Simulation summary

Crystal  Space group  System  measured  Functional  Remark  Result
Ti12SnSb3(013) surface  Pmmm, #47  -  -  DFT (r2SCAN)  -  surface energy σ 1.66 J/m2
Sr2H2Te  I4/mmm, #139  -  -  hybrid DFT (HSE06)  -  computed VBM–CBM gap 2.36 eV
CeRhCd  P-62m  -  -  DFT (r2SCAN)  -  mean atomic volume 22.1 Å³ per atom
CaV4O6  P21/m  (051) surface  -  r2SCAN+U  with the H2O split  E_ads (H2O, metal/metalloid ion site) -2.88 eV
CaCu5  P6/mmm  no spin  -  DFT (r2SCAN)  -  ρ 6.72 g/cc; cohesive energy 3.71 eV atom⁻¹; DOS(E_F) 0.384 per eV per atom
1T-chromium diselenide  -  -  -  optB86b-vdW  -  exfoliation energy 32.9 meV/Å²
YAgTe2  C2/m, #12  -  -  r2SCAN+rVV10  -  modulus of elasticity in shear 17 GPa; Young's modulus of elasticity 45 GPa
Ag2CdGeTe3Se  Cm  -  -  a fit to the RPA's screening (on r2SCAN's bands)  -  inverse range of the dielectric screening 1.16 Å⁻¹
CaFe2O4-type strontium indate  -  -  band gap 3.6 eV (tunnel structure)  DD-r2SCANH with spin-orbit coupling  -  computed VBM–CBM gap 4.54 eV
orthorhombic perovskite calcium hafnate  -  -  -  DD-r2SCANH with spin-orbit coupling  -  difference between the lowest direct and fundamental band gaps (E_dir − E_g) in DD-r2SCANH 0.00 eV
FeSi2  P4/mmm  dilute Cu solute  -  DFT (r2SCAN)  -  solution energy of Cu 0.39 eV; solution energy of Cu at the solubility limit 0.46 eV; Cu-induced volume change per dopant atom 1.0 Å³
Cu2CdSnTe2S2  C2, #5  neutral vacancy on the S sublattice (V(S)), S-rich  -  r2SCAN+rVV10  -  ΔE_f 1.92 eV
Ca6Al7O16  I-43d  -  -  DFT (r2SCAN)  -  bulk elastic modulus 105 GPa
CNGS  P321, #150  -  density 4.15 g/cm³ (langasite type, single crystal, 298 K)  DFT (r2SCAN)  -  ρ 4.12 g/cc; energy above the convex hull of competing phases 11 meV atom⁻¹; cohesive energy 5.90 eV atom⁻¹
Cu2Al2TeSe3  C2, #5  -  -  r2SCAN+rVV10  -  bulk elastic modulus 70 GPa
Ca3In2Cl8  C2/m, #12  -  -  r2SCAN+rVV10  -  mean atomic volume 31.4 Å³ per atom
alpha-Ga4GeO8  C2/m  (20-1) surface, slab: large  -  the study of adsorption in HSE06+D4 (starting from r2SCAN's structures)  -  energy of adsorption of NH3 from the D4-corrected HSE06 hybrid functional -1.72 eV
Hg2TeI3(10-2) surface  P21/c, #14  -  -  band alignment (HSE06, as a correction to r2SCAN+rVV10)  -  lowest energy barrier for charge injection from rutile-phase TiO2 with the HSE06 hybrid functional -1.52 eV; hole barrier Φ_h from rutile TiO2 at the HSE06 level -1.52 eV; HSE06 electron injection barrier from rutile TiO2 at the most stable facet 0.68 eV
AgInGeSe4  I-4, #82  -  AgInGeSe4 (tetragonal): band gap 1.58 eV  hybrid DFT (HSE06)  -  computed VBM–CBM gap 1.87 eV
AgCuCdGeSe4  I-4, #82  neutral vacancy on the Cu sublattice (V(Cu))  -  DFT (r2SCAN)  -  change in net magnetic moment per vacancy 0.00 μB
HfAsTe  Immm  -  -  DFT (r2SCAN)  -  magnetic moment 0.00 μB per atom
Ruddlesden-Popper Sr2MnO4  -  -  -  DFT (r2SCAN)  -  crystal elongation from the Wulff construction 1; flatness of the Wulff construction 1.58; largest {hkl} Wulff area fraction 45 %; Wulff-averaged surface energy 0.95 J/m2; formation energy of a 5 nm nanoparticle -2.667 eV atom⁻¹; Wadell sphericity of the Wulff polyhedron 0.85
Ti4Zn3Ga  Pmmm, #47  -  -  DFT-PBEsol  -  formation energy from the elements -0.30 eV atom⁻¹
YAM  P21/c, #14  Cu substitutional on Al (Cu(Al))  -  the study of a defect (r2SCAN, against HSE06's band edges)  -  defect formation energy at mid-gap under the most favorable growth conditions 0.73 eV